Simulation summary

r2SCAN+rVV10 predicts that one Ru atom on suspended single-layer 1H-WSe2 with one O substituting for Se on the upper side (at its deepest site) (remark: a lower state that displaces an atom of the sheet isn't counted) has a distance of closest approach between Ru and Se atoms of 2.40 angstrom.